{"formula": "Ag5Zn", "sg": "R-3c", "xc": "DFT-r2SCAN", "ρλ along the worst axis [×10⁻¹⁶ Ω m²]": 10.3}
{"formula": "La2Ni3RhSn4", "sg": "P-4m2", "xc": "DFT-r2SCAN", "ρλ along the worst axis [×10⁻¹⁶ Ω m²]": 23.8, "current spin polarization [%]": 13}